[PBEsol] Cd2ZnTe3 in Cc, #9, (0 1 0) facet, d_slab = 6.7 Å: calculated electronic band gap = 1.5 eV
[HSE06] HfPtPd2 in Cmcm, #63: calculated electronic band gap = 0.0 eV
[HSE06] TiWO5 in Cm, (010) surface, 3.8 Å film: calculated electronic band gap = 4.3 eV
[HISS] CsK2At3 in P-3m1, #164, (10-10) facet, d_slab = 18.1 Å: calculated electronic band gap = 3.3 eV
[HISS+SOC] KBiSeTe in R3m, #160, (11-20) facet, d_slab = 4.4 Å: calculated electronic band gap = 2.0 eV
[HSE06] Ge3O4, (010) film, about 12 Å thick: calculated electronic band gap = 2.5 eV
[HISS] Ir5CuAl4 in P4/mmm, #123, (1 1 0) facet, d_slab = 8.4 Å: calculated electronic band gap = 0.0 eV
[HSE06] SrNiGa3 in I4mm, #107, (1 0 0) facet, d_slab = 10.7 Å: calculated electronic band gap = 0.0 eV